Compound  System  Functional  Mean Te–host bond length with Te in the top atomic layer [Å]  Average Te–host bond length for Te in the second atomic layer [Å]  Average bond distance ⟨r⟩ to the surrounding host atoms for Te in the third atomic plane [Å]  Average bond length between Te and its host neighbors in the fourth atomic layer [Å]  Mean distance from tellurium in the sixth atomic layer to its bonded host neighbours [Å]
clean GaP(110) surface  neutral Te atom on P's site, 1.25 nm² surface cell  r2SCAN+rVV10  2.65  2.66  2.66  2.64  2.63